DFT results

CsPb2GaF8 (P-1) by DFT-HSE06 => calculated band gap 5.72 eV
triclinic Y4NiMn3O12 (P-1) by DFT-HSE06 => calculated band gap 1.66 eV
monoclinic MnWMoO6 (Pc) by DFT-HSE06 => calculated band gap 1.25 eV
antiferroelectric KCN by DFT-HSE06 => calculated band gap 6.89 eV
LaCuPI (R-3m) by DFT-HSE06 => calculated band gap 1.43 eV
Bi2Se3 (P21/m) by DFT-HSE06 => calculated band gap 1.14 eV [expt.: Bi2Se3 (tetradymite, R-3m): band gap 0.27 eV (298 K)]
orthorhombic Ta4Mn3Fe (Pmmm) by DFT-r2SCAN => calculated band gap 0.00 eV
monoclinic Na2PdPb (C2/m) by DFT-HSE06 => calculated band gap 0.00 eV
monoclinic LiAg(NO3)2 (C2/c) by DFT-HSE06 => calculated band gap 3.56 eV
Rb2Er2PaS6 (C2/m) by DFT-HSE06 (remark: 4f levels left out) => calculated band gap 1.99 eV
monoclinic Y4Te3Se4 (C2/m) by DFT-HSE06 => calculated band gap 2.07 eV
C16H9ClO4 (P-1) by DFT-HSE06 => calculated band gap 3.70 eV
orthorhombic La2CuSi3 (Fmmm) by DFT-r2SCAN => calculated band gap 0.00 eV
Ag2MgMnO4 (P2/m) by DFT-HSE06 => calculated band gap 1.69 eV
trigonal BaSrCu2P2 (P-3m1) by DFT-HSE06 => calculated band gap 0.00 eV
monoclinic C14H14CdN6O3S2 (C2/c) by DFT-HSE06 => calculated band gap 4.00 eV